Formula  Symmetry  Functional  Calculated band gap [eV]
Ba₃CaTiWO₉  P6₃mc, no. 186  HSE06  4.42
Cd₆GeO₈  Fm-3m, no. 225  HSE06  1.43
Sc2PaIO8  Cmmm  HSE06  3.04
K₂ThS₃  C2/m, no. 12  HSE06  3.96